Simulation summary

r2SCAN on r2SCAN+rVV10 geometries run on adsorbate-free Mo(110), surface Mo atom (bonded to 10 Mo, and to Cl of the adsorbate; level with the adsorbate-free surface's top heavy atom; one of 3 alike) beside adsorbed atomic Cl, at a coverage of 0.89/nm² finished: Bader atomic charge q(Mo) in the electronic ground state = 0.11 e, q_Bader(Mo) with the core hole (hole charge included) = -0.31 e